Computed values

- InGaAl2P4 [P-4m2]: PBE (remark: doubtful) CBM effective mass 0.20 m_e
- Co2NiSi6 [P-3m1]: LDA lattice parameter along the a axis 3.753 angstrom, lattice parameter c 9.154 angstrom, mass density 5.132 g/cm³, mean nearest-neighbour distance 2.272 angstrom
- ordered AlP₀.₅As₀.₂₅Sb₀.₂₅ [Pmm2, no. 25]: HSE06@PBE theoretical minimum direct energy gap 1.609 eV
- BaPbZr₂O₆ [Pmm2, no. 25], +1% axial strain in the [010] direction: HSE06@PBE theoretical energy gap 4.90 eV
- ordered Sn₀.₅Ge₀.₂₅Si₀.₂₅O₂ [Cmm2, no. 35]: PBEsol mean atomic volume 10.4 Å3/atom
- Ba₃Fe₂O₅F₂ [I4/mmm, no. 139]: PBE+U highest spin moment of any atom 4.160 Bohr magnetons
- ordered W₀.₅Mo₀.₅S₁.₅Se₀.₅ [Cm, no. 8], (100) biaxial strain, ε = -1.5%: GFN1-xTB (tight binding) (remark: doubtful: it relaxed to a cell whose proportions differ from the given one's by over 8%) mh* (harmonic average over directions) 0.928 m_e, strain-induced change in total energy 5.181 meV atom⁻¹, mean in-plane stress σ∥ (positive = tensile) -3.240 GPa
- BaSrTiPbO₆ [F-43m, no. 216]: r²SCAN CBM effective mass 0.37 m_e